dried a-SiO2 slab with a free OH coverage of 1.4 nm⁻² and strained Si exposed at the surface, C atom (in C3H6O; bonded to O and 2 C, and to O of the surface) of reacted acetone (inserted into a surface Si-O bond), coverage 0.69 per nm²
functional: r2SCAN+rVV10
remark: one small patch, and a learned potential made the glass; the surface is metastable, as it has a lower form; other products may be lower
bond length C-O: 1.44 Å
bond length C-C: 1.51 Å
bond length C-O (to the surface): 1.42 Å
height above the adsorbate-free surface's top heavy atom: -0.4 Å

Ru(0001), with a quarter layer of O in hcp hollows (2×2), C atom (in CO; bonded to O, and to Ru of the surface) of the adsorbed product of the step Ru(dmbd)(CO)3 → Ru(dmbd)(CO)2* + CO* (dmbd = 2,3-dimethylbutadiene), coverage 0.99 per nm²
functional: r2SCAN+rVV10
remark: the product may have lower forms
bond length C-O: 1.15 Å
bond length C-Ru (to the surface): 1.88 Å
height above the adsorbate-free surface's top heavy atom: 0.8 Å

amorphous Si3N4 (NH2: 4.3 nm⁻², NH: 4.3 nm⁻²), C atom (in C6MoO6; bonded to O and Mo, and to N of the surface) of reacted Mo(CO)6 (turned into C6H2MoNO6 (with NH2 from the slab, on Si)), coverage 0.86 per nm²
functional: r2SCAN+rVV10
remark: one small patch, and a learned potential made the glass; the surface is metastable, as it has a lower form; other products may be lower
bond length C-O: 1.34 Å
bond length C-Mo: 2.19 Å
bond length C-N (to the surface): 1.32 Å
height above the adsorbate-free surface's top heavy atom: 0.0 Å

bare monoclinic HfO2(-111), C atom (bonded to O and Mo, and to O of the surface) of intact adsorbed Mo(CO)6, coverage 0.76 per nm²
functional: r2SCAN+rVV10
bond length C-O: 1.27 Å
bond length C-Mo: 2.20 Å
bond length C-O (to the surface): 1.33 Å
height above the adsorbate-free surface's top heavy atom: 1.2 Å